| Crystal | Symmetry | Method | Volume scaling exponent of the magnetic moment | K [GPa] |
|---|---|---|---|---|
| Mn₅Al | C2/m, no. 12 | DFT-r2SCAN | 0.87 | 72.1 |
| Ti₄NbS₈ | R3̄m, no. 166 | DFT-r2SCAN | 4.14 | 85.2 |
| Fe₇Co | P4/mmm, no. 123 | DFT-r2SCAN | 0.56 | 180 |
| LaMnCuP₂ | I4̄m2, no. 119 | DFT-r2SCAN | 0.63 | 87.1 |
| CoTi2S4 | C2/m | DFT-r2SCAN | 1.37 | 82.3 |
| Ti₆PtBi | Pm3̄, no. 200 | DFT-r2SCAN | 9.99 | 135 |
| Ti₃GaN | P4/mbm, no. 127 | DFT-r2SCAN | 5.70 | 173 |
| Fe₃Pt | R3̄m, no. 166 | DFT-r2SCAN | 0.36 | 200 |
| Mn₃Al₂Ge | Cmmm, no. 65 | DFT-r2SCAN | 0.88 | 103 |
| CaBiTeO₆ | P3̄1c, no. 163 | DFT-r2SCAN | 0.00 | 80.0 |
| Ca₃Si₂ | P4/mbm, no. 127 | DFT-r2SCAN | 0.29 | 44.2 |
| VFe₂Zn | P4/mmm, no. 123 | DFT-r2SCAN | 1.45 | 131 |
| MnPd3Cu4 | Immm | DFT-r2SCAN | 0.19 | 161 |
| ZnAlCr₄S₈ | F4̄3m, no. 216 | DFT-r2SCAN | 0.49 | 93.1 |
| ZrTiBi | P4/nmm, no. 129 | DFT-r2SCAN | 9.64 | 106 |
| NaMn₃Cl₈ | C2/m, no. 12 | r²SCAN+U+rVV10 | 0.07 | 17.8 |